Calculated properties

Calculations on a sheet of Re2SSe2Te in P-1 (1 layer) with rev-vdW-DF2 yield a CBM depth below vacuum of 3.9 eV.
With DFT (r2SCAN), we obtain for a v(Pd)⁰ center (site 3 of 5) in tetragonal Pd14VSc in P4/mmm (supercell of 32 atoms) an average nearest-neighbor outward relaxation at the defect site of -0.030 Å and a displacement d_max of the most displaced host atom of 0.033 Å.
Calculations on an Y(Sc) center in wolframite-type scandium orthotantalate (substituted fraction x = 1/4) with MS1 (remark: doubtful: it includes the strain energy of another functional's geometry) yield a substitutional energy of -0.2 eV.
With DFT (LDA), we obtain for the (11-20) surface of CuAl3 in R-3m (7.0 Å film) a DOS near E_F (about ±0.2 eV) of 0.362 states/eV per atom.
Calculations on a (1 0 0)-oriented surface of tetragonal cadmium monosulfide in P42/mnm (10.6 Å slab) with optB88-vdW yield a CBM depth below vacuum of 4.6 eV. Experiment gives CdS (P63mc) an electron affinity of 4.5 eV (approximate value).
With MVS, we obtain for a (1 0 0)-oriented surface of orthorhombic NiHf3Ge2 in Pnma (10.6 Å slab) a DOS near E_F (about ±0.2 eV) of 0.517 states/eV per atom.
With r2SCAN+SOC, we obtain for Hf substituting for Sc in ScRhGe in Pnma (1 in 8) a substitutional energy of 0.4 eV.
Calculations on monoclinic AlGa2N3 in Pm with DFT (r2SCAN) yield a lattice parameter along the a axis of 5.458 Å, a unit-cell edge length b of 3.150 Å and a lattice parameter c of 7.718 Å.
With DFT (r2SCAN), we obtain for ScGaAl8N10 in Cm a formation energy referenced to the Imm2 phases of GaAl4N5 and ScAl4N5 of 3.883 meV atom⁻¹.
Calculations on hexagonal RhLaGe in P63/mmc with MACE-MPA-0 (machine-learned potential) yield a ΔE_f of -0.9 eV atom⁻¹.
With hybrid DFT (HSE06), we obtain for Mg2Cd8S6TeSe3 in Pm an average distance from Se to its 4 nearest neighbors of 2.609 Å and an average distance from Te to its 4 nearest neighbors of 2.741 Å.
Calculations on a Sb(P) center (site 1 of 7) in monoclinic AlGa7P7As in Cm (substituted fraction x = 1/14) with hybrid DFT (HSE06) yield a calculated largest gap near E_F of 1.703 eV and a calculated ε(lowest unoccupied) − ε(highest occupied) of 1.703 eV.
With OFR2, we obtain for a Pt(Au) center in orthorhombic AuPdLa2Mg4 in Amm2 (substituted fraction x = 1/4) a DOS near E_F (about ±0.4 eV) of 0.609 states/eV per atom.
Calculations on monoclinic Zr2Hf2S5Te3 in Pm with SCAN+rVV10 (remark: doubtful: it includes the strain energy of another functional's geometry) yield a ΔE_f of -1.5 eV atom⁻¹.
With MACE-MPA-0 (machine-learned potential), we obtain for a V(Al)⁰ center (13-fold site) in tetragonal Al5Mn2Y in I4/mmm (32-atom cell, chemical potentials of the pure elements) an E_f of 2.1 eV.
With LAK, we obtain for the (100) surface of Pb3S2Se in Immm (10.5 Å film) an ionization energy of 4.5 eV.
Calculations on a Nb(Si) center in hexagonal moly disilicide (substituted fraction x = 1/18) with DFT (LDA) (remark: doubtful: it includes the strain energy of another functional's geometry) yield a substitutional energy of 2.4 eV.
With rev-vdW-DF2, we obtain for a V(As)⁰ center (site 1 of 3) in trigonal TeAs2 in P-3m1 (Te-rich environment, 63 atoms per supercell) (remark: doubtful: it includes the strain energy of another functional's geometry) an E_f of 1.8 eV.
Calculations on a V(Al)⁰ center (10-fold site) in rhombohedral Al4Co2Mn in R-3m (42-atom cell, chemical potentials of the pure elements) with PET-OMat-S (machine-learned potential) yield an E_f of 2.7 eV.
With r2SCAN+rVV10, we obtain for a Pt(Ru)⁰ center in orthorhombic Al4PtCoRu2 in Cmmm (supercell of 32 atoms) a DOS near E_F (about ±0.4 eV) of 0.266 states/eV per atom, a spin polarization near the Fermi level of 5.11 %, a total spin moment per cell of 2.287 μ_B and a largest atomic spin magnetic moment of 1.038 μ_B.
With evGW0@PBEsol, we obtain for a (1 0 0)-oriented surface of tetragonal thallium gallium selenide in I4/mcm (4.0 Å slab) a calculated minimum vertical band gap of 2.588 eV.
With DFT (PBEsol), we obtain for VNi8 in I4/mmm an elastic stiffness coefficient c13 of 198.4 GPa, an elastic stiffness coefficient c33 of 314.5 GPa, an elastic stiffness coefficient c44 of 150.4 GPa, a largest atomic spin magnetic moment of 0.221 μ_B, a polycrystalline Poisson's ratio ν (Hill average) of 0.308 and a longitudinal sound velocity v_l (polycrystalline) of 6.412 km s⁻¹.
With hybrid DFT (HSE06), we obtain for a (0 1 0)-oriented surface of monoclinic BiCuSrSe3 in P21/m (8.2 Å slab) a CBM depth below vacuum of 3.2 eV.
With DFT (PBEsol), we obtain for a B(i)⁰ center in tetragonal RuMoHf2 in P4/mmm (supercell of 32 atoms) a DOS near E_F (about ±0.4 eV) of 0.749 states/eV per atom.
With DFT (PBEsol), we obtain for a film with its surfaces parallel to the (110) planes of InSrBa (approx. thickness 14 Å, La instead of the outermost Ba) a DOS near E_F (about ±0.2 eV) of 1.281 states/eV per atom.
Calculations on Lu substituting for Rh in A15 Cr3Rh in Pm-3n (12.5% Lu) with DFT (PBEsol) yield a lattice parameter along the a axis of 4.608 Å, an average distance from the dopant site to its 12 nearest neighbors of 2.685 Å and a change in cell volume per atom of 2.343 %.
Calculations on monoclinic La3Ba3As2PSe3 in Cm with B3PW91 yield a calculated electronic band gap of 1.8 eV.
Calculations on a (1 0 0)-oriented surface of monoclinic Y5CS5 in C2/m (5.7 Å slab) with HSE12 yield a DOS near E_F (about ±0.2 eV) of 0.164 states/eV per atom.
With WC, we obtain for tetragonal Pd3Y2Mg in P4/mmm a DOS near E_F (about ±0.4 eV) of 0.477 states/eV per atom.
Calculations on Hg substituting for Al (5-fold site) in CaPt4Al6 in P-6m2 (1 in 18) with DFT (r2SCAN) yield a lattice parameter along the a axis of 7.264 Å, a lattice parameter c of 4.079 Å, an average distance from the dopant site to its 5 nearest neighbors of 2.735 Å and a change in cell volume per atom of 1.415 %.
Calculations on orthorhombic BiCuO3 in Pnma with MACE-MPA-0 (machine-learned potential) yield an atomic volume of 13 Å³ per atom.
With DFT (r2SCAN), we obtain for a Pb(Mo) center in B2 WMo in Pm-3m (12.5% Pb doping) a DOS near E_F (about ±0.4 eV) of 0.510 states/eV per atom.